Calculated properties

transition-state theory on rev-vdW-DF2//r²SCAN+rVV10 run on clean Ru(0001), reaction [C5H7O2]* + RuCpEt(CO)2 → [C5H7O2]Ru(C5H5)Et(CO)* + CO (RuCpEt(CO)2 = dicarbonyl(cyclopentadienyl)(ethyl)ruthenium) at a full inhibitor layer of acetylacetone (enol) (bound by Hacac → C5H7O2* + ½ H2; 2.5 per nm²), less one molecule per cell,, 1.57 nm² supercell, gas pressure 10 Pa (remark: not checked against measurements; from a constrained structure, not a true saddle; with estimated vibrations) finished: log10[k(250 °C)/s⁻¹] for the adsorbed precursor state reacting = -0.5
transition-state theory on rev-vdW-DF2//r²SCAN+rVV10 run on clean W(110), reaction [C4H9S]* + Si(OH)(OtBu)3 → OH* + [C4H9S]Si(OtBu)3 (Si(OH)(OtBu)3 = tris(tert-butoxy)(hydroxy)silane) at a full inhibitor layer of butanethiol (bound by BuSH → C4H9S* + ½ H2; 6.1 per nm²), 1.48 nm² supercell, gas pressure 10 Pa (remark: not checked against measurements; a surface atom is drawn up, over an unknown barrier; an inhibitor lifts off the surface, over an unknown barrier; from a constrained structure, not a true saddle; the final products' energy is unknown; with estimated vibrations) finished: log10 of the net turnover frequency in s⁻¹ at 150 °C, neglecting competing reactions = -141.8, log10 of the net turnover frequency in s⁻¹ at 250 °C, neglecting competing reactions = -115.6, log10 of the net turnover frequency in s⁻¹ at 350 °C, neglecting competing reactions = -97.7
transition-state theory on r²SCAN+rVV10 (no better than guessing on published processes) run on amorphous WO3 slab model of tungsten native oxide with 4.1 OH/nm² relative to an amorphous SiO2 slab with 4.1 OH/nm², initial uptake of dicarbonyl(methylcyclopentadienyl)(nitrosyl)molybdenum with no inhibitor, precursor pressure of 10 Pa (remark: this method missed its lab check on sticking probabilities; first steps on ideal surfaces, not a film's selectivity; one patch of a glass that a learned potential made; the slab has a lower form; this approach missed its lab check on selectivity; uptake on oxidised W may be too low) finished: log10(rate on oxidised W / rate on SiO2) at 150 °C = 7.7, log10(rate on oxidised W / rate on SiO2) at 250 °C = 6.2, log10(rate on oxidised W / rate on SiO2) at 350 °C = 5.2
r²SCAN+rVV10 run on Si(100)-(2×1), with one Cl on each dimer atom, reaction Ru(PhEt)(Et-chd) → Ru(PhEt)* + Et-chd (Ru(PhEt)(Et-chd) = (1-ethyl-1,4-cyclohexadiene)(ethylbenzene)ruthenium), 1.18 nm² cell finished: Ru–Cl bond length of the newly formed bond in the product = 2.43 Å